Calculated properties

When Sr₂NiO₄ (Fd-3m, no. 227) is calculated with r2SCAN, the bulk modulus is 105 GPa.